r2SCAN meta-GGA gives UW2B6 (R-3m) a crystallographic density D_x of 12.70 g/cm3, a decomposition energy ΔE_d (compound minus competing phases) of -13 meV/atom, a cohesive energy E_c of 7.00 eV atom⁻¹ and a total DOS at the Fermi energy of 0.30 per eV per atom.